Computed values

1. Ba$_{2}$Cu$_{3}$AgO$_{4}$ (barium copper silver oxide) [C2/m], at p = 3 GPa: HSE06 (remark: without LO-TO splitting) maximum zone-center phonon frequency (no LO-TO splitting) 631 1/cm
2. YTl$_{2}$BiS$_{4}$ (yttrium thallium bismuth sulfide) [P2/m]: r²SCAN directionally averaged hole effective mass (harmonic mean) 0.447 m0
3. ordered H$_{2}$Mg$_{0.5}$Cd$_{0.5}$O$_{2}$ [P1]: r2SCAN+D3(BJ)-ATM average ε$_{∞}$ 2.893, n$_{∞}$ (orientational average) 1.701
4. RuCo2GeSi2 [P4mm]: PBEsol single-crystal elastic constant C13 185.3 GPa, single-crystal elastic constant C33 194.0 GPa, single-crystal elastic constant C44 63.97 GPa, largest on-site spin moment 0.568 μB, ν (Hill average) 0.387, aggregate compressional wave velocity V$_{P}$ 5.707 km s⁻¹
5. TaIr$_{2}$B$_{4}$ (tantalum iridium boride) [Immm], at the lattice parameters of TaCo$_{2}$B$_{4}$: HSE06 (remark: without LO-TO splitting) maximum zone-center phonon frequency (no LO-TO splitting) 986 1/cm
6. ordered Al$_{0.625}$In$_{0.375}$ [Amm2]: vdW-DF-C09 (remark: doubtful: the cell and its end members may not have kept one structure) ΔH$_{mix}$ from the P63/mmc end members Al and In 143.8 meV per atom
7. Mg$_{3}$GaN (magnesium gallium nitride) [Pm$\bar{3}$m]: LAK mean atomic volume 15 Å³/atom
8. Ga3NPSb [P3m1], +1.5% shear strain between [0001] and [11-20]: MGGAC density of states within about 0.2 eV of the Fermi energy 0.130 states/eV per atom